(001) monoclinic CsTeSe₃ surface [P2₁/c, no. 14], 6.5 Å thick layer by HISS → electron affinity (EA) 3.17 eV
(110) cubic LiCaCoH₆ surface [F4̄3m, no. 216], 9.4 Å thick layer by HSE06 → electron affinity (EA) 2.20 eV
(010) triclinic Ba₂Se₃ surface [P1̄, no. 2], 14.7 Å thick layer by optB88-vdW → electron affinity (EA) 2.26 eV
Mg5SSe4 [Immm], (010) surface, 8.1 Å film by rVV10 → electron affinity (EA) 3.59 eV
MgAcReO6 [P312], (11-20) surface, 7.9 Å film by r2SCAN → electron affinity (EA) 5.21 eV
Ba₂NiF₆, slab cut parallel to the (0001) plane, ≈9-Å-thick layer with the outermost Ba substituted by Pb, indices in the ordered crystal's lattice basis by TASK → electron affinity (EA) 2.41 eV
(112̄0) trigonal KGeO₆I surface [P312, no. 149], 10.1 Å thick layer by LDA → electron affinity (EA) 5.58 eV
Li2Cu2TiS4 [I-42m], (001) surface, 5.6 Å film by r2SCAN+rVV10 → electron affinity (EA) 1.96 eV
(010) monoclinic Pb₃CdSSe₃ surface [Cm, no. 8], 4.2 Å thick layer by PBEsol → electron affinity (EA) 3.15 eV
(100) tetragonal ordered In₀.₄Al₀.₆Sb surface [I4̄m2, no. 119], 4.5 Å thick layer by HISS → electron affinity (EA) 3.53 eV
(112̄0) rhombohedral Na₄AgCl₅ surface [R3̄m, no. 166], 7.9 Å thick layer by BLYP → electron affinity (EA) 2.02 eV
TiP2O6F2 [P-3], sheet, 1 layer by rVV10 → electron affinity (EA) 5.43 eV
(110) orthorhombic CsKAgSb surface [Ama2, no. 40], 5.1 Å thick layer by r2SCAN → electron affinity (EA) 1.86 eV
(001) monoclinic K₂TiBr₄I₂ surface [C2/m, no. 12], 18.7 Å thick layer by PBEsol → electron affinity (EA) 4.70 eV
MgZrN₂, slab cut parallel to the (001) plane, approximately 11 Å in thickness, {11-20}-oriented in the parent hexagonal frame, cadmium in place of the outermost magnesium by SCAN+rVV10 → electron affinity (EA) 2.47 eV
orthorhombic SrSeO₃ (strontium selenite) [Pnma, no. 62], (100) surface plane, 6.2 Å thick layer by HSE06 → electron affinity (EA) 0.89 eV
BeCu2I4 [I-42m], (101) surface, 5.3 Å film by WC → electron affinity (EA) 2.66 eV
MgCu2SiSe3Te [Cm], (010) surface, 4.1 Å film by r2SCAN+SOC → electron affinity (EA) 3.66 eV
(101̄0) rhombohedral MgTiN₂ surface [R3̄m, no. 166], 3.5 Å thick layer by r2SCAN+D3(BJ) → electron affinity (EA) 3.03 eV
(112̄0) rhombohedral Cd₄HgSTe₄ surface [R3m, no. 160], 9.0 Å thick layer by r2SCAN → electron affinity (EA) 3.99 eV
Na₂PdCl₆ (sodium hexachloropalladate), 2D sheet by r2SCAN → electron affinity (EA) 6.10 eV
monoclinic Hf₂VSnSe₈ [P2/m, no. 10], 2D sheet, 2 ML by r2SCAN+rVV10 (remark: not the ground state) → electron affinity (EA) 5.83 eV
(112̄0) trigonal ordered Sc₀.₅In₀.₅N surface [P3m1, no. 156], 5.3 Å thick layer by HISS → electron affinity (EA) 3.04 eV
(100) tetragonal ordered In₀.₅Ga₀.₅As surface [P4̄m2, no. 115], 14.5 Å thick layer by HISS → electron affinity (EA) 3.99 eV